DFT results

Crystal & Case & Method & Remark & Result \\
\hline
amorphous Al2O3 with 7.2 OH per nm² & C atom (bonded to 3 H and N; one of 8 alike) of intact adsorbed Zr(NMe2)4, coverage 0.45 per nm² & r2SCAN ΔSCF on r2SCAN+rVV10 geometries & not checked against measurements; one small patch, and a learned potential made the glass; the surface is metastable, as it has a lower form; at best metastable, as a reacted form is lower & core-level C 1s binding-energy shift (relative to C bonded to 3 H and N in gaseous Zr(NMe2)4, a mean over 8 such atoms) -0.41 eV; initial-state part of the C 1s shift (relative to C bonded to 3 H and N in gaseous Zr(NMe2)4, a mean over 8 such atoms) 0.38 eV; final-state (screening) part of the C 1s shift (relative to C bonded to 3 H and N in gaseous Zr(NMe2)4, a mean over 8 such atoms) -0.79 eV \\
monoclinic HfO$_{2}$ ($\bar{1}$11) surface after fluorination (18.3 × 10¹⁴ F atoms/cm²) & C atom (bonded to 3 H and Si; one of 3 alike) of intact adsorbed SiHMe3, adsorbed at an areal density of 0.76/nm² & r2SCAN ΔSCF on r2SCAN+rVV10 geometries & not checked against measurements; the surface is metastable, as it has a lower form; a bond of the surface opens & core-level C 1s binding-energy shift (relative to C bonded to 3 H and Si in gaseous SiHMe3) -0.12 eV; initial-state part of the C 1s shift (relative to C bonded to 3 H and Si in gaseous SiHMe3) 0.91 eV; final-state (screening) part of the C 1s shift (relative to C bonded to 3 H and Si in gaseous SiHMe3) -1.03 eV \\
Ir(111), with a quarter layer of O in fcc hollows (2×2) & C atom (bonded to H, 2 C and Ir, and to Ir of the surface) of intact adsorbed (1,5-cyclooctadiene)(ethylcyclopentadienyl)iridium, coverage 0.98 per nm² & r2SCAN ΔSCF on r2SCAN+rVV10 geometries & not checked against measurements & core-level C 1s binding-energy shift (relative to C bonded to H, 2 C and Ir in gaseous Ir(EtCp)(cod), 1.43, 1.43 and 2.24 Å from its heavy neighbours, after adding the adsorbate-free surface's work function) 0.57 eV; initial-state part of the C 1s shift (relative to C bonded to H, 2 C and Ir in gaseous Ir(EtCp)(cod), 1.43, 1.43 and 2.24 Å from its heavy neighbours, after adding the adsorbate-free surface's work function) 2.50 eV; final-state (screening) part of the C 1s shift (relative to C bonded to H, 2 C and Ir in gaseous Ir(EtCp)(cod), 1.43, 1.43 and 2.24 Å from its heavy neighbours, after adding the adsorbate-free surface's work function) -1.93 eV \\
α-cristobalite SiO2(101) with 2.4 OSiMe3 and 2.4 OH per nm² & C atom (in a molecule with no bond to the surface; bonded to H, C and N; 0.2 Å above the adsorbate-free surface's top heavy atom) of intact adsorbed imidazole, coverage 0.61 per nm² & HSE06 ΔSCF on r2SCAN+rVV10 geometries & not checked against measurements; one of several forms of this termination & core-level C 1s binding-energy shift (relative to C bonded to H, C and N in gaseous imidazole, 1.37 and 1.37 Å from its heavy neighbours) -0.45 eV \\
β-Si$_{3}$N$_{4}$(0001) surface with 6.0 NH$_{2}$ and 6.0 NH groups per nm² & C atom (in a molecule with no bond to the surface; bonded to H, C and 2 Co) of intact adsorbed dicobalt hexacarbonyl tert-butylacetylene, adsorbed at an areal density of 0.67/nm² & HSE06 ΔSCF on r2SCAN+rVV10 geometries & not checked against measurements; less sure, as electrons probably drifted into a level that the hole pulls down & core-level C 1s binding-energy shift (relative to C bonded to H, C and 2 Co in gaseous CCTBA) -1.10 eV \\
bare θ-TaN(0001), ending in Ta & C atom (in CH3O; bonded to 3 H and O) of reacted MeOH (split into CH3O (on Ta) and H (on Ta)), coverage 1.12 per nm² & RPBE ΔSCF on r2SCAN+rVV10 geometries & not checked against measurements; the surface is metastable, as it has a lower form; other products may be lower & core-level C 1s binding-energy shift (relative to C bonded to 3 H and O in gaseous MeOH, after adding the adsorbate-free surface's work function) -1.09 eV \\
hydroxylated (0001) slab of hexagonal La$_{2}$O$_{3}$ (OH coverage: 10.0 nm⁻²) & C atom (in C12H29N3Ta; bonded to 2 H, N and C; 2.4 Å above the adsorbate-free surface's top heavy atom; one of 3 alike) of the adsorbed product of the step O-H* + Ta(NtBu)(NEt2)3 → O-Ta(NtBu)(NEt2)2* + HNEt2, adsorbed at an areal density of 0.83/nm² & r2SCAN ΔSCF on r2SCAN+rVV10 geometries & not checked against measurements; one of several forms of this termination; the surface is metastable, as it has a lower form; the product may have lower forms; a little less sure, as it converged slowly & core-level C 1s binding-energy shift (relative to C bonded to 2 H, N and C in gaseous Ta(NtBu)(NEt2)3, a mean over 6 such atoms) -1.39 eV; final-state (screening) part of the C 1s shift (relative to C bonded to 2 H, N and C in gaseous Ta(NtBu)(NEt2)3, a mean over 6 such atoms) -0.90 eV \\
4H-silicon carbide & complex of Si on the C site and a vanadium atom occupying a Si lattice site, 4H polytype, charge +1, on the C site with 4 Si at 1.89 Å and the Si site with 4 C at 1.88 to 1.89 Å, atom: C with 3 Si at 1.88 to 1.91 Å and 1 V at 1.91 Å, 1.9 Å from the defect & PBEsol ΔSCF on r2SCAN geometries & such values missed their lab check & core-level C 1s binding-energy shift (relative to the same site in the perfect crystal) 0.25 eV; core-level C 1s binding-energy shift (relative to the mean over C's sites in the perfect crystal) 0.22 eV \\
bare Cu(100) & C atom (in C2H5Zn; bonded to 3 H and C) of the adsorbed product of the step ZnEt2 → ZnEt* + Et*, coverage 0.99 per nm² & RPBE ΔSCF on r2SCAN+rVV10 geometries & not checked against measurements; the product may have lower forms & core-level C 1s binding-energy shift (relative to C bonded to 3 H and C in gaseous ZnEt2, after adding the adsorbate-free surface's work function) -1.48 eV \\
fully CH$_{3}$-functionalized Si(111), one CH$_{3}$ per top-layer atom & C atom (in C2H4; bonded to 2 H and C, and to Si of the surface) of reacted C2H4 (turned into C3H7 (with CH3 from the slab, on Si)), adsorbed at an areal density of 0.87/nm² & r2SCAN ΔSCF on r2SCAN+rVV10 geometries & not checked against measurements; other products may be lower & core-level C 1s binding-energy shift (relative to C bonded to 2 H and C in gaseous C2H4) -2.82 eV; initial-state part of the C 1s shift (relative to C bonded to 2 H and C in gaseous C2H4) -0.30 eV; final-state (screening) part of the C 1s shift (relative to C bonded to 2 H and C in gaseous C2H4) -2.52 eV \\
bare W(110) slab & C atom (bonded to H and 2 C, and to 3 W of the surface) of intact adsorbed tricarbonyl(1,3-cyclohexadiene)ruthenium, adsorbed at an areal density of 0.88/nm² & PBEsol ΔSCF on r2SCAN+rVV10 geometries & not checked against measurements; partly dissociated, with a bond stretched by over 18% & core-level C 1s binding-energy shift (relative to C bonded to H, 2 C and Ru in gaseous Ru(chd)(CO)3, 1.43, 1.51 and 2.22 Å from its heavy neighbours, after adding the adsorbate-free surface's work function) -0.34 eV \\
SiO$_{2}$/4H-SiC structure with polar interfaces & C atom (bonded to 1 F at 1.42 Å and 3 Si at 1.87 to 1.89 Å; bonded to the added F; 0.9 Å into the 4H-SiC from the interface at the C face (000-1) of 4H-SiC) at a C dangling bond (backed by three Si) with added F (charge 0; 0.2 Å into the 4H-SiC from the interface at the C face (000-1) of 4H-SiC) in a stack & PBEsol ΔSCF on HSE06 geometries & atoms' shifts narrowly missed their lab check; one small model of the interface & core-level C 1s binding-energy shift (relative to the mean line inside the 4H-SiC without the defect) 1.99 eV; initial-state part of the C 1s shift (relative to the mean line inside the 4H-SiC without the defect) 1.61 eV; final-state (screening) part of the C 1s shift (relative to the mean line inside the 4H-SiC without the defect) 0.38 eV \\
NiSi(010) (clean surface, Pnma indexing, b = shortest axis) & C atom (in C2H6N; bonded to 3 H and N; one of 2 alike) of reacted Ta(NMe2)5 (split into C8H24N4Ta (on Ni and Si) and C2H6N (on Ni and Si)), adsorbed at an areal density of 0.44/nm² & PBEsol ΔSCF on r2SCAN+rVV10 geometries & not checked against measurements; the thin slab distorts; the surface is metastable, as it has a lower form; other products may be lower & core-level C 1s binding-energy shift (relative to C bonded to 3 H and N in gaseous Ta(NMe2)5, after adding the adsorbate-free surface's work function) -0.23 eV \\
hexagonal boron nitride & complex of a C atom occupying a N lattice site and a Si atom occupying a B lattice site (C$_\text{N}$–Si$_\text{B}$), at the measured lattice, charge 0, atom: C with 2 B at 1.47 Å and 1 Si at 1.64 Å, part of the defect & HSE06 ΔSCF on r2SCAN geometries & such values missed their lab check & core-level C 1s binding-energy shift (relative to C on N's site at charge -1) 1.93 eV \\
bare Ru(0001) slab & C atom (in C6H5S; bonded to H and 2 C) of reacted PhSH (split into C6H5S (on Ru) and H (on Ru)), adsorbed at an areal density of 0.99/nm² & r2SCAN ΔSCF on r2SCAN+rVV10 geometries & not checked against measurements; other products may be lower & core-level C 1s binding-energy shift (relative to C bonded to H and 2 C in gaseous PhSH, C-C 1.39 to 1.40 Å, after adding the adsorbate-free surface's work function) -0.71 eV; initial-state part of the C 1s shift (relative to C bonded to H and 2 C in gaseous PhSH, C-C 1.39 to 1.40 Å, after adding the adsorbate-free surface's work function) 2.21 eV; final-state (screening) part of the C 1s shift (relative to C bonded to H and 2 C in gaseous PhSH, C-C 1.39 to 1.40 Å, after adding the adsorbate-free surface's work function) -2.92 eV \\